Compound  Symmetry  Method  Bulk modulus B0 [GPa]
Mn2Co3Si  No. 65  PET-OMat-S (machine-learned potential)  197
B3AlNAs2P  No. 38  r2SCAN  149
Ta3VN4  No. 187  SevenNet-0+D3(BJ) (machine-learned potential)  327
ordered Hf0.75Zr0.25MoSi  No. 6  SevenNet-l3i5 (machine-learned potential)  163